| Crystal | Space group | Method | Result |
|---|---|---|---|
| Mg2 Te3 Zn1 | #9 | an optimally tuned hybrid (PBE-based, with a spin-orbit correction) | calculated Eg^dir − Eg (optimally tuned hybrid) 0.00 eV |
| Ge1 Mg1 Sr1 | #62 | DFT-r2SCAN | magnetic moment 0.00 μB/atom |